compound; space group; theory; remark; formation energy from the elements [eV atom⁻¹]; experiment
Ti2VC3; #139; DFT-PBEsol; -; -0.8; -
Mo3Cu; Pm-3m; PET-OMat-S (machine-learned potential); -; 0.2; -
VTiNbN3; #107; DFT-PBEsol; -; -1.4; -
ordered K2Te0.25Se0.75; #221; PET-OMAD-S (machine-learned potential); -; -1.1; -
CdZnSSe; #160; DFT-PBE; -; -0.6; -
TaVMoP3; #156; DFT-PBE; -; -0.8; -
MoVN2; #187; DFT-r2SCAN; -; -0.8; -
C54 RuAl2; -; PET-OMAD-S (machine-learned potential); -; -0.7; -
ZnSe; #225; PET-OMAD-S (machine-learned potential); -; -0.4; ZnSe (F-43m): formation enthalpy = -163 kJ/mol, or -0.845 eV/atom (298 K)
TiTaRe2; P4mm; DFT-PBE; -; -0.2; -
B2NP; #38; PBE+D3(BJ); -; -0.4; -
L10 TiGa; -; DFT-r2SCAN; doubtful: it includes the strain energy of another functional's geometry; -0.5; -
Ga2InAs2Sb; #119; DFT-r2SCAN; -; -0.3; -
Ag2In3; #164; MACE-MPA-0 (machine-learned potential); -; 0.0; -
BaSrMg4Sb4; C2/m; DFT-PBEsol; -; -0.8; -
GaScAl2N4; R-3m; DFT-PBEsol; -; -1.2; -
Mg3S2; R32; SevenNet-l3i5 (machine-learned potential); -; -0.7; -
Sr3SnTe4; #221; DFT-PBEsol; -; -1.3; -
half-Heusler TiRhSb; #216; DFT (LDA); -; -0.9; -
K7NaS4; P-43m; DFT (LDA); -; -1.2; -
Ta2WN3; P-62m; DFT-PBEsol; -; -1.0; -
ordered Zr0.25Ti0.75C; #221; MS2; doubtful: it includes the strain energy of another functional's geometry; -0.8; -
TiRhIrAl; P4mm; DFT-PBE; -; -0.9; -
RbN3; R-3m; rVV10; doubtful: it includes the strain energy of another functional's geometry; -0.1; RbN3 (I4/mcm): formation enthalpy = -0.0011 eV/atom (298 K)